Computed values

At the detailed balance with unit sticking on RPBE//rev-vdW-DF2 level, CH3C(CH2)OH on Ru(10-15) (remark: the same calculation in rev-vdW-DF2 missed its lab check on binding energies) shows a log10 of the desorption rate constant in s⁻¹ (200 °C) of 8.9, a log10 of the desorption rate constant in s⁻¹ (300 °C) of 10.4 and a log10 of the desorption rate constant in s⁻¹ (400 °C) of 11.4.

At the detailed balance with unit sticking on RPBE//rev-vdW-DF2 level, POF3 on Mo(110) (remark: the same calculation in rev-vdW-DF2 missed its lab check on binding energies) shows a log10 of the desorption rate constant in s⁻¹ (200 °C) of 9.2, a log10 of the desorption rate constant in s⁻¹ (300 °C) of 10.4 and a log10 of the desorption rate constant in s⁻¹ (400 °C) of 11.3.